compound  symmetry  method  remark  magnetic moment [μ_B/atom]
TbNi2Sn2  P21/m, no. 11  PBE  4f moments left out  0.00